Calculated properties

## amorphous InGaZnO4, O atom (bonded to 1 In and 3 Zn; 3.26 Å from the defect) at interstitial H (charge -1; as a hydroxyl; nearest metals Zn at 2.3 Å, In at 2.4 Å, Zn at 2.4 Å, Zn at 2.5 Å and Zn at 2.8 Å)
HSE06 on r2SCAN geometries results
remark: such values missed their lab check; a learned potential made the glass; it may ionize in a larger cell; metals trap two of the electrons, and in HSE06 such forms are almost never as stable as charge +1; includes a lasting rearrangement of the glass; the sign means little, as η is near 1
C_Q(¹⁷O): 2.72 MHz